Calculated properties

monoclinic Cu2CoSbO5 in P21/c; r2SCAN+U+rVV10; volume: 11.9 Å³/atom
orthorhombic N3S4Cl in Cmcm; r2SCAN+rVV10; volume: 21.1 Å³/atom
trigonal HfV6Te8 in P-3m1; r2SCAN+rVV10; volume: 24.2 Å³/atom
AgGeSiTe4 in P2/c; r2SCAN+rVV10; volume: 31.5 Å³/atom
La3ZrN4 in P-1; r2SCAN; volume: 16.5 Å³/atom
orthorhombic TiSeF8 in P212121; r2SCAN+rVV10; volume: 14.0 Å³/atom
trigonal CrNiSi2 in P-3m1; r2SCAN; volume: 11.8 Å³/atom
FeTiB2O6 in C2/c; r2SCAN+U; volume: 8.5 Å³/atom